Simulation summary

formula	system	functional	remark	result
amorphous Al2O3 with 7.2 OH per nm²	reaction O-H* + MoO2Br2 → O-MoO2Br* + HBr at a full inhibitor layer of aniline (bound by aniline + OH* → C6H6N* + H2O; 4.5 per nm²), 1.11 nm² cell	r2SCAN+rVV10	one patch of a glass that a learned potential made; the slab has a lower form	Bader charge of the reacting O atom at the transition state -1.48 e; Bader charge of the reacting H atom at the transition state 0.31 e; Bader charge of the reacting Mo atom at the transition state 2.45 e; Bader charge of the reacting Br atom at the transition state -0.38 e
gas-phase ion-pair formation e⁻ + Zr(MeCp)2 → Zr(MeCp)⁺ + MeCp⁻ + e⁻	-	B2GP-PLYP-D3(BJ)//ωB97X-D3(BJ)	not checked against measurements	thermodynamic energy threshold E_thr at 0 K 8.63 eV
gas-phase reaction CoF2 + SiH4 → CoHF + SiH3F	-	transition-state theory on CCSD(T)//PBE0-D3(BJ)	not checked against measurements; the program warned about an electronic state; oxidative addition wasn't searched	common logarithm of the pseudo-unimolecular rate constant in s⁻¹ at 200 °C with the co-reactant at 100 Pa 4.4; common logarithm of the pseudo-unimolecular rate constant in s⁻¹ at 300 °C with the co-reactant at 100 Pa 4.3; common logarithm of the pseudo-unimolecular rate constant in s⁻¹ at 400 °C with the co-reactant at 100 Pa 4.3
baddeleyite (O₂Zr)	Cu atom occupying a Zr lattice site (Cu(Zr))	r²SCAN	the spin is unsure	local magnetic moment on the Cu atom in charge state -2, within its PAW sphere 0.65 μ_B
Al(CH₃)₂Cl(ads) → Al(CH₃)Cl(ads) + CH₃(ads) on mixed-terminated (Al/Ni) NiAl(110)	-	r2SCAN+rVV10//rev-vdW-DF2	this method puts whole depositions too far uphill	reaction energy relative to isolated adsorbed species, without coadsorbate interactions -0.17 eV
O vacancy near the amorphous HfO₂/amorphous InGaZnO₄ interface	1.5 Å into the amorphous HfO2 from interface 2, total charge 0, reaction: the O vacancy + H2 → 2 H on its cations	HSE	one path at one site in one model; not checked against measurements	ETS − E(site⁰) − E(H₂, gas) 1.32 eV; EFS − E(site⁰) − E(H₂, gas) 0.22 eV
InGaZnO₄ quenched into the amorphous state at 3 K ps⁻¹	In atom (bonded to 5 O; 3.89 Å from the defect) at an O vacancy holding two H (charge +2; as one H on metal and a hydroxyl; the missing O was bonded to 1 In, 1 Ga and 1 Zn; nearest metals In at 2.0 Å, Ga at 2.0 Å, Zn at 2.5 Å, Zn at 2.9 Å and Ga at 2.9 Å)	r²SCAN	such values missed their lab check, which had only other elements; a learned potential made the glass	indium-115 quadrupolar coupling C_Q 246 MHz; EFG tensor asymmetry 0.53
zincblende AsGa	vacancy-H pair (V(Ga)–Hᵢ), charge -1, spin 1/2, about Cs symmetry, nucleus: As with 4 Ga at 2.45 to 2.47 Å, 4.15 Å from the atom with the most spin, mean of 2 alike	HSE	probably depends on the cell's size; the isotropic part lacks core polarization; in a test radical the isotropic part was over 25% off the all-electron value	⁷⁵As A-tensor principal value closest to zero -3.83 MHz; intermediate-magnitude principal value of the ⁷⁵As hyperfine tensor -4.00 MHz; ⁷⁵As hyperfine principal component Azz (largest in magnitude) 23.7 MHz
polar Pca2₁ phase of HfO₂ with 3.12 cat.% Ca and compensating vacancies on 1.56% of O sites	(111) film at -1% biaxial strain, one quasi-random Hf31CaO63 cell, single domain, axis 1 the long one and 3 along the polarization as counted from fluorite	DFT-LDA	not checked against measurements	elastic modulus C11 433 GPa; elastic modulus C22 408 GPa; elastic modulus C33 396 GPa; elastic modulus C23 142 GPa; elastic modulus C13 146 GPa; elastic modulus C12 181 GPa
β-brass (CuZn)	-	r²SCAN	not checked against measurements	electron-phonon coupling strength λ 0.300; transport lambda from the Eliashberg transport spectral function, 2∫α²_trF(ω)/ω dω 0.335; ω_log 12.7 meV
gas-phase ion-pair dissociation e⁻ + CClBrI → CBrI⁺ + Cl⁻ + e⁻	-	PBE0-D3(BJ)//ωB97X-D3(BJ)	not checked against measurements	thermodynamic energy threshold E_thr at 0 K 8.01 eV
amorphous In-Ga-Zn-O (In:Ga:Zn = 3:1:2)	In atom (neighbours O at 2.08, 2.10, 2.13, 2.16, 2.21 and 2.47 Å; nearest metal In at 3.12 Å; 5.01 Å from the defect) at an O vacancy (charge +1; the missing O was bonded to 2 In, 1 Ga and 1 Zn; nearest metals In at 1.7 Å, In at 1.9 Å, Ga at 2.2 Å, Zn at 3.0 Å and Ga at 3.4 Å)	HSE06 on r2SCAN geometries	not checked against measurements; a learned potential made the glass; it may ionize in a larger cell; this method's Ga and In couplings were 30 to 70% too small in two measured radicals; the isotropic part lacks core polarization; this form is never the stable one in HSE06	¹¹⁵In isotropic hyperfine coupling constant 41.6 MHz; principal hyperfine parameter Aii of ¹¹⁵In (smallest in magnitude) 39.8 MHz; ¹¹⁵In hyperfine coupling tensor principal component (intermediate in magnitude) 40.0 MHz; ¹¹⁵In hyperfine coupling tensor principal component (largest in magnitude) 45.0 MHz
3-layer WSe₂ with AbA CaC AbA stacking	sites lettered from the bottom, anions in capitals	optB86b-vdW	not checked against measurements	in-plane lattice parameter a constrained to the monolayer value 3.297 Å; interlayer E_bind (per interface) 24.73 meV Å⁻²; electrostatic potential jump from the vacuum below to the vacuum above 0.0 mV; out-of-plane polarization P_2D (positive upward) 0.000 pC/m
monoclinic (P21/c) HfO2 with Al on 18.8% of the cation sites and compensating vacancies on 4.69% of the O sites	stress-free, one quasi-random Hf26Al6O61 cell	r2SCAN+rVV10	not checked against measurements	average high-frequency dielectric constant ε∞ 4.27
gaseous CHF2CH2CF2	-	ωB97M-V//ωB97X-D3(BJ)	not checked against measurements	adiabatic ionisation energy 7.88 eV
an O vacancy in amorphous In-Ga oxide (In:Ga = 1:1)	mean over samples	HSE06 (relaxed in HSE06) + transition-state theory with r2SCAN prefactors	a learned potential made the glass; not checked against measurements	log10 of the defect diffusivity in cm²/s, charge +2, 100 °C -20.2; log10 of the defect diffusivity in cm²/s, charge +2, 200 °C -16.2; log10 of the defect diffusivity in cm²/s, charge +2, 300 °C -13.7; log10 of the defect diffusivity in cm²/s, charge +2, 400 °C -11.9